Calculated properties

Heusler InPd2Sc (Fm-3m, no. 225), neutral v_{Pd} by r²SCAN with the RPA's correction -> V_Pd formation energy (RPA-corrected) 1.64 eV
Cu2Pd3Ba (P6/mmm, no. 191), neutral v_{Pd} by r²SCAN with the RPA's correction -> V_Pd formation energy (RPA-corrected) 1.70 eV
TiPd2 (Immm), neutral Pd vacancy by r²SCAN with the RPA's correction -> V_Pd formation energy (RPA-corrected) 2.10 eV
B2 PdLi, neutral v_{Pd} by r²SCAN with the RPA's correction -> V_Pd formation energy (RPA-corrected) 1.09 eV